Task: estimate the HSE06 on r2SCAN geometries result for an O atom (bonded to 1 In and 2 Ga at 1.84 to 2.14 Å) in amorphous InGaO_x (In/Ga = 1/2) (quenched sample no. 6, free of defects) (remark: such values missed their lab check; a learned potential made the glass).
Answer: C_Q (e²qQ/h) of ¹⁷O 6.73 MHz